Calculated properties

CaCoNiP2 in I-4m2, using the CaCoNiAs2 cell parameters; AM05; near-Fermi-level density of states (DOS, window half-width ≈ 0.2 eV) 0.853 states/eV per atom
NbW2RuO8 in Cmmm; PET-OMat-S (machine-learned potential) (remark: doubtful: it relaxed to a cell whose proportions differ from the given one's by over 8%); lowest ω_opt(Γ) (< 0 if imaginary) -83.52 cm⁻¹